DFT results

## Ni3Sn4(001) (C2/m) on an YB6(110) (Pm-3m) substrate
r²SCAN+rVV10 results
work of separation (WoS): 2.36 J/m^2
minimum atom–atom distance between film and substrate: 2.01 Å
contact potential V_c: -1.10 eV

## MgSiAs2(001) (I-42d) on a BeTe(100) (F-43m) substrate, lattice match 2
r²SCAN+rVV10 results
interfacial separation energy per unit area: 2.10 J/m^2
d_min across the interface: 2.23 Å
interfacial dipole: -1.16 eV

## InP(110) (F-43m) on an InGaP2(100) (P-4m2) [zincblende (110)] substrate, lattice match 3
r²SCAN+rVV10 results
interfacial separation energy per unit area: 1.03 J/m^2
d_min across the interface: 2.21 Å
interfacial dipole: -0.30 eV

## Al3Sc(111) on TaN-ended TaN(11−21) (ε-TaN structure)
r²SCAN+rVV10 results
remark: this method failed its lab check
interfacial cleavage energy: 2.36 J/m^2
work of adhesion (limited to the metal's work of cohesion): 2.36 J/m^2
Young–Dupré contact angle: 55 °

## Ru(0001) (P6_3/mmc) on a BaTiO3(010) (Amm2) substrate
r²SCAN+rVV10 results
remark: this method failed a lab check: work of separation
work of separation (WoS): 1.31 J/m^2

## P-3m1 MgO2H2(0001) on P-3m1 TiS2(0001)
r²SCAN+rVV10 results
work of separation (WoS): 0.31 J/m^2
minimum atom–atom distance between film and substrate: 2.34 Å
interfacial dipole: -1.68 eV

## AgGaTe2(110) (I-42d) on an AlSb(110) (F-43m) substrate
r²SCAN+rVV10 results
interfacial separation energy per unit area: 1.11 J/m^2
d_min across the interface: 2.63 Å
interfacial dipole: -0.02 eV

## I-42d CuBS2(110) on Pnnm RuAs2(010)
r²SCAN+rVV10 results
work of separation (WoS): 0.58 J/m^2
minimum atom–atom distance between film and substrate: 2.13 Å
interfacial dipole: -0.39 eV

## Al(001) on TiSi2(010) (C54 structure)
r²SCAN+rVV10 results
interfacial cleavage energy: 2.37 J/m^2
work of adhesion (limited to the metal's work of cohesion): 2.37 J/m^2
Young–Dupré contact angle: 13 °
separation between the metal and substrate slabs: 1.41 Å

## La2SiO5(100) (P2_1/c) on a BaTiF6(10-10) (R-3m) substrate
r²SCAN+rVV10 results
work of separation (WoS): 0.52 J/m^2
minimum atom–atom distance between film and substrate: 2.62 Å
interfacial dipole: -0.96 eV

## Ir(111) (Fm-3m) on a Lu(0001) (P6_3/mmc) substrate
r²SCAN+rVV10 results
work of separation (WoS): 5.21 J/m^2
minimum atom–atom distance between film and substrate: 2.53 Å
contact potential V_c: 2.06 eV

## Sm(0001) (P6_3/mmc) on a Zr5Te4(110) (I4/m) substrate
r²SCAN+rVV10 results
work of separation (WoS): 1.74 J/m^2
minimum atom–atom distance between film and substrate: 3.03 Å
contact potential V_c: -0.25 eV

## TbMg(100) (Pm-3m) on a Sc2Si2O7(110) (C2/m) substrate
r²SCAN+rVV10 results
remark: this method failed a lab check: work of separation
work of separation (WoS): 1.47 J/m^2

## PtCoO2(0001) (R-3m) on a Pt(111) (Fm-3m) substrate
r²SCAN+rVV10 results
work of separation (WoS): 5.24 J/m^2
minimum atom–atom distance between film and substrate: 2.78 Å
contact potential V_c: -0.46 eV

## Al3Sc(111) on RuO2(110) (rutile structure)
r²SCAN+rVV10 results
remark: this method failed its lab check
interfacial cleavage energy: 3.98 J/m^2
work of adhesion (limited to the metal's work of cohesion): 3.00 J/m^2
Young–Dupré contact angle: 0 °

## Lu2Ti2O7(110) (Fd-3m) on a Gd2Sn2O7(110) (Fd-3m) substrate
r²SCAN+rVV10 results
work of separation (WoS): 3.03 J/m^2
minimum atom–atom distance between film and substrate: 1.93 Å